* AlV2C in P63/mmc, lithium diffusion via vacancies, occupying the Al lattice site, associated with a missing Al atom: optB86b-vdW on r2SCAN geometries (remark: the same calculation in r2SCAN missed its lab check; diffusion in real samples may be far faster) activation energy of diffusion with equilibrium vacancies (against bulk Al) 3.79 eV
* AlOs in Pm-3m, lanthanum diffusion via vacancies, Al sublattice, paired with V_Al, rich limits at the elemental references or the onset of spontaneous vacancy formation, other compounds not considered: RPBE on r2SCAN geometries (remark: the same calculation in r2SCAN missed its lab check; an upper bound; diffusion in real samples may be far faster) activation energy of diffusion with equilibrium vacancies (Os-rich) 5.20 eV, activation energy of diffusion with equilibrium vacancies (Al-rich) 5.93 eV
* TiN in Fm-3m, antimony diffusion via vacancies, N sublattice, paired with V_N, rich limits at the elemental references or the onset of spontaneous vacancy formation, other compounds not considered: RPBE on r2SCAN geometries (remark: the same calculation in r2SCAN missed its lab check; diffusion in real samples may be far faster) activation energy of diffusion with equilibrium vacancies (Ti-rich) 2.48 eV, activation energy of diffusion with equilibrium vacancies (N-rich) 4.25 eV
* RuAl in Pm-3m, Rh migration by the vacancy mechanism, on Al's site, paired with a vacancy of Al, rich limits set by the pure elements or spontaneous vacancies, ignoring other compounds: RPBE on r2SCAN geometries (remark: the same calculation in r2SCAN missed its lab check; a lower, disordered structure isn't counted; an upper bound; the vacancy wasn't relaxed in its final electronic state; diffusion in real samples may be far faster) activation energy of diffusion with equilibrium vacancies (Ru-rich) 4.93 eV, activation energy of diffusion with equilibrium vacancies (Al-rich) 6.19 eV
* TaN in P-6m2, beryllium diffusion via vacancies, Ta sublattice, paired with V_Ta, rich limits at the elemental references or the onset of spontaneous vacancy formation, other compounds not considered: PBEsol on r2SCAN geometries (remark: the same calculation in r2SCAN missed its lab check; a structure wasn't relaxed in its final electronic state; diffusion in real samples may be far faster) activation energy of diffusion with equilibrium vacancies (Ta-rich) 5.34 eV, activation energy of diffusion with equilibrium vacancies (N-rich) 2.67 eV
* Nb4N3 in I4/mmm, Ir migration by the vacancy mechanism, on Nb's site, paired with a vacancy of Nb, rich limits set by the pure elements or spontaneous vacancies, ignoring other compounds: PBEsol on r2SCAN geometries (remark: the same calculation in r2SCAN missed its lab check; diffusion in real samples may be far faster) activation energy of diffusion with equilibrium vacancies (Nb-rich) 5.27 eV, activation energy of diffusion with equilibrium vacancies (N-rich) 3.24 eV
* Al3Ni2 in P-3m1, sodium diffusion via vacancies, Al sublattice, paired with V_Al, rich limits at the elemental references or the onset of spontaneous vacancy formation, other compounds not considered: PBEsol on r2SCAN geometries (remark: the same calculation in r2SCAN missed its lab check; an upper bound; diffusion in real samples may be far faster) activation energy of diffusion with equilibrium vacancies (Ni-rich) 2.69 eV, activation energy of diffusion with equilibrium vacancies (Al-rich) 3.73 eV
* TiSi in Pnma, nickel diffusion via vacancies, replacing silicon, paired with a silicon vacancy, axes b < c < a, rich limits from the pure elements or spontaneous vacancy formation, competing compounds not considered: r2SCAN (remark: this method missed its lab check; an upper bound; diffusion in real samples may be far faster) activation energy of diffusion with equilibrium vacancies (Ti-rich) 3.98 eV, activation energy of diffusion with equilibrium vacancies (Si-rich) 5.59 eV
* MoP in P-6m2, In migration by the vacancy mechanism, on Mo's site, paired with a vacancy of Mo, rich limits set by the pure elements or spontaneous vacancies, ignoring other compounds: RPBE on r2SCAN geometries (remark: the same calculation in r2SCAN missed its lab check; a structure wasn't relaxed in its final electronic state; a saddle isn't fully relaxed; diffusion in real samples may be far faster) activation energy of diffusion with equilibrium vacancies (Mo-rich) 5.47 eV, activation energy of diffusion with equilibrium vacancies (P-rich) 4.22 eV
* TiSi2 in Cmcm, palladium diffusion via vacancies, on the Si site, paired with a V_Si, axes a < c < b, rich limits from the pure elements or spontaneous vacancy formation, competing phases ignored: PBEsol on r2SCAN geometries (remark: the same calculation in r2SCAN missed its lab check; diffusion in real samples may be far faster) activation energy of diffusion with equilibrium vacancies (Ti-rich) 1.48 eV, activation energy of diffusion with equilibrium vacancies (Si-rich) 2.49 eV
* IrSi in Pnma, antimony diffusion via vacancies, substitutional on the Si site, paired with a Si vacancy, b < a < c setting, chemical potentials limited by the elemental phases or spontaneous vacancy formation, competing compounds neglected: PBEsol on r2SCAN geometries (remark: the same calculation in r2SCAN missed its lab check; an upper bound; diffusion in real samples may be far faster) activation energy of diffusion with equilibrium vacancies (Ir-rich) 3.28 eV, activation energy of diffusion with equilibrium vacancies (Si-rich) 4.74 eV
* TaTiN2 in I41/amd, silicon diffusion via vacancies, ordered compound, not a random alloy, X_N–V_N pair (X = migrating atom): RPBE on r2SCAN geometries (remark: the same calculation in r2SCAN missed its lab check; diffusion in real samples may be far faster) activation energy of diffusion with equilibrium vacancies (against N2) 3.48 eV
* WSi2 in I4/mmm, yttrium diffusion via vacancies, W sublattice, paired with V_W, rich limits at the elemental references or the onset of spontaneous vacancy formation, other compounds not considered: r2SCAN (remark: this method missed its lab check; may not be converged with the cell's size; an upper bound; diffusion in real samples may be far faster) activation energy of diffusion with equilibrium vacancies (W-rich) 9.06 eV, activation energy of diffusion with equilibrium vacancies (Si-rich) 8.13 eV
* ZrB2 in P6/mmm, manganese diffusion via vacancies, Zr sublattice, paired with V_Zr, rich limits at the elemental references or the onset of spontaneous vacancy formation, other compounds not considered: PBEsol on r2SCAN geometries (remark: the same calculation in r2SCAN missed its lab check; may not be converged with the cell's size; diffusion in real samples may be far faster) activation energy of diffusion with equilibrium vacancies (Zr-rich) 10.73 eV, activation energy of diffusion with equilibrium vacancies (B-rich) 7.49 eV
* Mo3Si in Pm-3n, rhenium diffusion via vacancies, Mo sublattice, paired with V_Mo, rich limits at the elemental references or the onset of spontaneous vacancy formation, other compounds not considered: optB86b-vdW on r2SCAN geometries (remark: the same calculation in r2SCAN missed its lab check; diffusion in real samples may be far faster) activation energy of diffusion with equilibrium vacancies (Mo-rich) 4.88 eV, activation energy of diffusion with equilibrium vacancies (Si-rich) 4.48 eV
* AlTi2C in P63/mmc, yttrium diffusion via vacancies, occupying the Al lattice site, associated with a missing Al atom: RPBE on r2SCAN geometries (remark: the same calculation in r2SCAN missed its lab check; diffusion in real samples may be far faster) activation energy of diffusion with equilibrium vacancies (against bulk Al) 3.59 eV
* Ta2C in P-3m1, zinc diffusion via vacancies, Ta sublattice, paired with V_Ta, rich limits at the elemental references or the onset of spontaneous vacancy formation, other compounds not considered: r2SCAN (remark: this method missed its lab check; diffusion in real samples may be far faster) activation energy of diffusion with equilibrium vacancies (Ta-rich) 8.28 eV, activation energy of diffusion with equilibrium vacancies (C-rich) 7.19 eV
* RhSi in Pnma, copper diffusion via vacancies, substitutional on the Rh site, paired with a Rh vacancy, b < a < c setting, chemical potentials limited by the elemental phases or spontaneous vacancy formation, competing compounds neglected: r2SCAN (remark: this method missed its lab check; an upper bound; diffusion in real samples may be far faster) activation energy of diffusion with equilibrium vacancies (Rh-rich) 5.60 eV, activation energy of diffusion with equilibrium vacancies (Si-rich) 3.90 eV
* HfN in Fm-3m, gallium diffusion via vacancies, Hf sublattice, paired with V_Hf, rich limits at the elemental references or the onset of spontaneous vacancy formation, other compounds not considered: optB86b-vdW on r2SCAN geometries (remark: the same calculation in r2SCAN missed its lab check; diffusion in real samples may be far faster) activation energy of diffusion with equilibrium vacancies (Hf-rich) 4.94 eV, activation energy of diffusion with equilibrium vacancies (N-rich) 3.28 eV
* HfC in Fm-3m, titanium diffusion via vacancies, Hf sublattice, paired with V_Hf, rich limits at the elemental references or the onset of spontaneous vacancy formation, other compounds not considered: RPBE on r2SCAN geometries (remark: the same calculation in r2SCAN missed its lab check; a lower path may be missing; diffusion in real samples may be far faster) activation energy of diffusion with equilibrium vacancies (Hf-rich) 12.11 eV, activation energy of diffusion with equilibrium vacancies (C-rich) 10.99 eV